Calculated properties

Hf₃ZrC₃N (space group #160), P-for-C substitution (P(C)) (site 3 of 3), 1-in-12 replacement by AM05 (remark: doubtful: it includes the strain energy of another functional's geometry) → substitution energy E_sub 1.03 eV